DFT results

iron monoantimonide (FeSb) in P6<sub>3</sub>/mmc, #194; DFT (PBE); calculated bandgap energy 0.00 eV
KCuTe in P4/nmm; HSE06 hybrid DFT; calculated bandgap energy 1.76 eV
CsAg<sub>5</sub>Te<sub>3</sub> in P4<sub>2</sub>/mnm, #136; r²SCAN+rVV10; shear modulus of elasticity 14 GPa; Young's modulus 36 GPa
Mn<sub>3</sub>Sb<sub>2</sub>As in Cmcm, #63; r2SCAN meta-GGA; maximum local moment m<sub>max</sub> 3.82 Bohr magnetons; magnetisation μ<sub>0M</sub> 1.07 T; absolute value of the spin polarization at E<sub>F</sub> 8 %; E(lowest non-FM order) − E(FM) 10 meV per magnetic atom
TiFeAs in F-43m; r2SCAN meta-GGA; maximum local moment m<sub>max</sub> 1.73 Bohr magnetons; magnetisation μ<sub>0M</sub> 0.25 T; absolute value of the spin polarization at E<sub>F</sub> 91 %
Gd<sub>2</sub>UO<sub>5</sub> in R-3m, #166; r2SCAN meta-GGA; heat of formation -3.67 eV/atom
Li<sub>6</sub>Tc<sub>4</sub>O<sub>17</sub> in R-3, #148; r2SCAN meta-GGA; mass density 2.86 g/cc; formation energy ΔE<sub>cp</sub> relative to the most competing phases 67 meV atom⁻¹; atomisation energy per atom 4.83 eV/atom
KNiO in I4/mmm, #139; r2SCAN meta-GGA; heat of formation -1.01 eV/atom